Computed values

Compound	System	Functional	Remark	Result
Si(100)-(2×1), with one H on each dimer atom, carrying the product of Mo(cht)(CO)3 → Mo(cht)(CO)2* + CO	reaction Mo(cht)(CO)2* + H2 → MoH(CO)2(cht·H)* (and then MoC9H10O2 leaves to the gas), 1.18 nm² cell	optB88-vdW//r2SCAN+rVV10	not checked against measurements	E_a from the adsorbed state 1.09 eV; saddle-point energy relative to the isolated reactants 1.01 eV; reaction energy from the separated reactants to the adsorbed products 0.48 eV; overall reaction energy, separated reactants to separated products 1.16 eV; gaseous product desorption energy 0.68 eV
disordered RuO2 layer on Ru(0001), with 3.8 OH per nm² (a model of ruthenium's native oxide), carrying the product of WF6 → WF5* + F* (with further changes of bonds)	reaction WF5* + H2 → WHF4* + HF, 1.57 nm² cell	rev-vdW-DF2//r2SCAN+rVV10	not checked against measurements; its electronic state is in doubt; one patch of a glass that a learned potential made; the precursor's own reaction is doubtful	E_a from the adsorbed state 1.51 eV; saddle-point energy relative to the isolated reactants 1.44 eV; reaction energy from the separated reactants to the adsorbed products 1.15 eV; overall reaction energy, separated reactants to separated products 1.42 eV; gaseous product desorption energy 0.27 eV
a-HfO2 slab with 6.7 surface OH per nm²	reaction C6H6N* + H2O → aniline + OH* at a full inhibitor layer of aniline (bound by aniline + OH* → C6H6N* + H2O; 4.2 per nm²), 1.19 nm² cell	rev-vdW-DF2//r2SCAN+rVV10	r2SCAN+rVV10 missed its lab check on layers' densities and losses; a higher saddle may lie on the way; one patch of a glass that a learned potential made	E_a from the adsorbed state 0.61 eV; saddle-point energy relative to the isolated reactants -0.27 eV
bare Cu(111) surface	reaction C2H5S2* → C2H4S + SH* at a full inhibitor layer of 1,2-ethanedithiol (bound by ethanedithiol → C2H5S2* + ½ H2; 6.1 per nm²), 1.48 nm² cell	rev-vdW-DF2//r2SCAN+rVV10	r2SCAN+rVV10 missed its lab check on layers' densities and losses; its electronic state is in doubt	activation energy 1.85 eV
a-InGaZnO4 slab with 6.9 surface OH per nm²	reaction O-H* + Hf(MeCp)2Me(OMe) → O-Hf(MeCp)2Me* + MeOH (Hf(MeCp)2Me(OMe) = methoxo(methyl)bis(methylcyclopentadienyl)hafnium), 1.16 nm² cell	ωB97M-V//r2SCAN+rVV10	r2SCAN+rVV10 missed its lab check on barriers; one patch of a glass that a learned potential made; the slab has a lower form	E_a from the adsorbed state 0.66 eV; saddle-point energy relative to the isolated reactants -1.03 eV
a-SiO2 slab with 4.1 surface OH per nm²	reaction O-H* + Y(MeCp)3 → O-Y(MeCp)2* + MeCpH (Y(MeCp)3 = tris(methylcyclopentadienyl)yttrium), 1.45 nm² cell	HSE06-D3(BJ)//r2SCAN+rVV10	r2SCAN+rVV10 missed its lab check on barriers; one patch of a glass that a learned potential made; the slab has a lower form	E_a from the adsorbed state 0.57 eV; saddle-point energy relative to the isolated reactants -0.86 eV
bare Ge(100), with buckled dimers (p(2×2))	reaction Si3H8 → Si2H5* + SiH3*, 1.28 nm² cell	r2SCAN+rVV10	this method missed its lab check on barriers; a lower path may exist	E_a from the adsorbed state 0.88 eV; saddle-point energy relative to the isolated reactants 0.09 eV
amorphous WO3 with 4.1 OH/nm² (model of the native oxide on W)	reaction C5H13O2Si* + H2 → C5H14O2Si + H* at a full inhibitor layer of trimethoxy(propyl)silane (bound by Si(nPr)(OMe)3 + H* → SiC5H13O2* + CH4O; 2.0 per nm²), 1.46 nm² cell	rev-vdW-DF2//r2SCAN+rVV10	r2SCAN+rVV10 missed its lab check on layers' densities and losses; one patch of a glass that a learned potential made; the saddle covers only part of the step	E_a from the adsorbed state 2.40 eV; saddle-point energy relative to the isolated reactants 2.34 eV
bare Ru(10-10)	reaction RuO4 → RuO3* + O*, 0.92 nm² cell	r2SCAN+rVV10	this method missed its lab check on barriers; a bond of the adsorbed molecule is much longer than in the gas; a higher saddle may lie on the way; other bonds change too; r2SCAN+rVV10's magnetism here may be an artefact	E_a from the adsorbed state 0.60 eV
TiN(111), with a full layer of O in the places of the next N, and H on one O in three	reaction O-H* + MoO2(acac)2 → O-MoO2(acac)* + Hacac (MoO2(acac)2 = bis(acetylacetonato)dioxomolybdenum), 1.62 nm² cell	RPBE//r2SCAN+rVV10	r2SCAN+rVV10 missed its lab check on barriers; a structure isn't fully relaxed; includes a rearrangement of the surface; other bonds change too; the path was followed in a higher electronic state	E_a from the adsorbed state 1.88 eV
amorphous Al2O3 with 7.2 OH per nm², carrying the product of O-H* + Ru(EtCp)(NC4H4) → O-Ru(EtCp)* + pyrrole	reaction Ru(EtCp)* + H2 → RuH* + EtCpH, 1.11 nm² cell	rev-vdW-DF2//r2SCAN+rVV10	not checked against measurements; from a constrained structure, not a true saddle; one patch of a glass that a learned potential made; the precursor's own reaction is doubtful; the reference surface relaxed to a lower form; the slab has a lower form	E_a from the adsorbed state 0.88 eV; saddle-point energy relative to the isolated reactants 0.69 eV
clean c-TaN(100), distorted	reaction Ru(EtCp)(dmpd) → C14H19Ru* + H* (by C-H scission, with the H going to the surface's N; Ru(EtCp)(dmpd) = (2,4-dimethylpentadienyl)(ethylcyclopentadienyl)ruthenium), 1.54 nm² cell	rev-vdW-DF2//r2SCAN+rVV10	r2SCAN+rVV10 missed its lab check on barriers; a higher saddle may lie on the way; a structure isn't fully relaxed; crowded by its periodic images; its electronic state is in doubt; the adsorbed molecule has a nearly broken bond; the ideal slab's distortion is peculiar to this cell	E_a from the adsorbed state 1.95 eV